Calculated properties

isolated neutral Mg–Pb atom pair, lowest state found, a positive value means Pb is the positive end of the dipole | scalar-relativistic r²SCAN | dipole moment at a separation of 1.2 Å: -0.92 D | dipole moment at a separation of 1.3 Å: 0.26 D | dipole moment at a separation of 1.4 Å: 0.05 D | dipole moment at a separation of 1.5 Å: -0.20 D | dipole moment at a separation of 1.6 Å: -0.49 D | dipole moment at a separation of 1.8 Å: -1.08 D
wurtzite-type GaN with calcium substituted on 12.5% and silicon on 12.5% of the cation sites, zero external stress, random alloy modelled by one Ga36Ca6Si6N48 SQS | DFT-PBEsol (remark: not checked against measurements) | clamped static relative permittivity perpendicular to the c axis: 11.07 | static dielectric constant along c at fixed strain: 11.80
the gas-phase dissociation MnI → Mn + I | PBE0-D3(BJ)//ωB97X-D3(BJ) (remark: not checked against measurements; includes a large, rough spin-orbit shift) | BDE(0 K): 2.52 eV
amorphous In-Zn mixed oxide with a molar In-to-Zn ratio of 1:5, O atom (bonded to 2 In and 1 Zn; to 1 In and 3 Zn without the defect; 2.18 Å from the defect) at an O vacancy (charge +2; the missing O was bonded to 3 In; nearest metals In at 2.1 Å, In at 2.3 Å, In at 2.9 Å, Zn at 2.9 Å and Zn at 3.1 Å) | DFT (r2SCAN) (remark: such values missed their lab check; a learned potential made the glass; includes a lasting rearrangement of the glass) | C_Q (e²qQ/h) of ¹⁷O: 5.26 MHz | η (EFG): 0.15
cubic LiRuIn2 (space group Fm-3m), orientation-averaged, single crystal, diffuse surface scattering (p = 0) | r²SCAN + spin-orbit coupling + a Boltzmann size-effect model (remark: not checked against measurements; its bulk resistivity comes from a calculation that missed its lab check) | resistivity of a 5 nm wide square wire at 295 K: 31.3 micro-ohm cm | resistivity of a 10 nm wide square wire at 295 K: 21.4 micro-ohm cm | resistivity of a 20 nm wide square wire at 295 K: 16.4 micro-ohm cm | resistivity of a 50 nm wide square wire at 295 K: 13.5 micro-ohm cm
one F atom in Pd(111) (substitutional site, top surface layer), F displaced from the lattice site after relaxation | rev-vdW-DF2 (remark: this method missed its lab check on pure metals) | substitution energy of F for Pd (F referenced to gas-phase HF minus ½ H2, Pd to solid Pd): 1.20 eV | seg. energy (ref. like site at depth 4.5 Å, negative favors this site): -1.51 eV
amorphous multicomponent oxide with In, Ga and Zn cations in a mole ratio of 4:2:3, In atom (bonded to 4 O; to 5 O without the defect; 2.57 Å from the defect) at an O vacancy (charge +2; the missing O was bonded to 4 In; nearest metals In at 2.3 Å, In at 2.3 Å, In at 2.6 Å, In at 2.6 Å and In at 3.3 Å) | DFT (r2SCAN) (remark: such values missed their lab check, which had only other elements; a learned potential made the glass; the sign means little, as η is near 1) | ¹¹⁵In quadrupolar coupling constant C_Q: 187 MHz | η (EFG): 0.94
beta-Si3N4, complex formed by a P atom occupying a Si lattice site and a C atom occupying a N lattice site, charge -1, spin 1/2, on the N site with 3 Si at a mean 1.74 Å, about Cs symmetry, nucleus: N with 2 Si at 1.68 to 1.71 Å and 1 P at 1.82 Å, 1.82 Å from the atom with the most spin, mean of 2 alike | hybrid DFT (HSE06) (remark: this charge is never the stable one) | ¹⁴N A-tensor eigenvalue of smallest magnitude: 91.4 MHz | nitrogen-14 hyperfine interaction tensor eigenvalue with the middle absolute value: 92.1 MHz | largest-magnitude principal component of the nitrogen-14 hyperfine interaction: 110 MHz | core contribution to A_iso(¹⁴N): -4.06 MHz
missing oxygen atom in the amorphous Ga2O3 network, N = 180 atoms, sample 6 | DFT (r2SCAN) (remark: a learned potential made the glass; not checked against measurements) | mean relative energy of all O-site configurations, each locally relaxed only, vs. the lowest-energy structure found, charge +2: 1.95 eV | standard deviation of the energy among all O sites at charge state +2 after local relaxation only: 0.92 eV
AlF adlayer on the Al/Ni-terminated NiAl(110) surface, surface cell area 0.94 nm² | rev-vdW-DF2 | work function at a coverage of 10.7 per nm²: 5.03 eV | Bader net charge per adsorbed species (mean) at 10.7/nm²: 0.55 e
pristine W(110), Hf(NO3)4 adsorbed on a full inhibitor layer of butanethiol (bound by BuSH → C4H9* + S* + ½ H2; 2.7 per nm²), 1.48 nm² supercell | transition-state theory on optB88-vdW//r²SCAN+rVV10 (remark: not checked against measurements; its electronic state is in doubt; the adsorbed precursor is ionized, so this holds only at about one per cell; with estimated vibrations) | Arrhenius activation energy of molecular desorption at 250 °C: 1.12 eV | 150 °C rate constant for desorption as the intact molecule, as log10(k/s⁻¹): 4.3 | 250 °C rate constant for desorption as the intact molecule, as log10(k/s⁻¹): 6.9 | 350 °C rate constant for desorption as the intact molecule, as log10(k/s⁻¹): 8.6
transition state 1 in the aqueous-phase Ge–O scission of the GeO2 model cluster Ge(OH)3-OGeH3 by HF, 3 further explicit waters, etchant at 1 mol/L, associative path; at this point: Ge-F forms and 2 H transfers | ωB97M-V/SMD//B3LYP-D4 | Wiberg bond order (WBO) of the germanium–oxygen bond to the leaving group: 0.74 | central Ge atomic charge (IAO): 1.74 e | IAO partial charge of the leaving oxygen atom: -0.92 e | Wiberg index for the partially formed Ge-F bond: 0.18
tetragonal HfSiO4 (space group I41/amd), interstitial Ga atom, in the lowest-energy configuration along its migration path | DFT-PBEsol (remark: not checked against measurements) | charge-state +1 relaxation volume, Fermi level pinned to the valence band edge: 11.4 Å3 | relaxation volume (charge state +1, electron reservoir at the CBM): 15.0 Å3
gas-phase dissociative ionization e⁻ + HfCl2(NEt2) → HfCl2⁺ + NEt2 + 2 e⁻ | PBE0-D3(BJ)//ωB97X-D3(BJ) (remark: not checked against measurements) | thermochemical threshold Eth(0 K): 11.48 eV
InGaZnO4 with an amorphous structure, O atom (bonded to 1 In, 1 Ga and 1 Zn; 2.50 Å from the defect) at an O vacancy holding two H (charge +2; as one H on metal and a hydroxyl; the missing O was bonded to 1 In, 1 Ga and 1 Zn; nearest metals Zn at 1.9 Å, Ga at 2.0 Å, In at 2.5 Å, Ga at 2.7 Å and Ga at 3.1 Å) | LAK on r²SCAN geometries (remark: such values missed their lab check; a learned potential made the glass) | C_Q (e²qQ/h) of ¹⁷O: 4.92 MHz
Pd5AgP (space group P4/mmm) | RPBE (remark: not checked against measurements) | ρ₀λ product along a (constant mean free path approximation): 13.2 ×10⁻¹⁶ Ω m² | c-axis ρ₀λ figure of merit in the constant-mean-free-path approximation: 13.9 ×10⁻¹⁶ Ω m² | ρλ averaged over directions at constant λ: 13.4 ×10⁻¹⁶ Ω m²